{"compound": "CH4 adsorbed on amorphous HfO2 with 6.7 OH per nm²", "system": "coverage 0.84 per nm², intact", "method": "r2SCAN+rVV10", "remark": "one small patch, and a learned potential made the glass", "sum of the net atomic Bader charges over the adsorbate [e]": -0.01, "shift in the local vacuum level above the surface upon adsorption [eV]": 0.00}
{"compound": "Cl-terminated Si(100)-(2×1), one Cl per dimer atom", "system": "etch step (*Si)2(*SiCl)Si• + C2F6(g) → (*Si)2(*SiCl)SiF + CF3(CF2)(g) (the dangling bond taking F from C2F6), lateral cell area of 1.18 nm²", "method": "r2SCAN+rVV10", "length of the Si–F bond formed in the reaction, in the product geometry [Å]": 1.60}